DFT results

According to DFT (r2SCAN), Mo$_2$As$_3$ (space group C2/m) (-1% uniaxial strain along [001]) has a density of states within about 0.2 eV of the Fermi level of 0.378 states/eV per atom, an energy relative to the unstrained cell of 0.938 meV/atom and a uniaxial stress, positive in tension of -1.662 GPa.